Computed values

Calculations on a (001) slab of YCu4As2 (space group P42/mnm, No. 136) (9.7-Å-thick slab) with r2SCAN meta-GGA yield a surface energy γ of 1.1 J/m².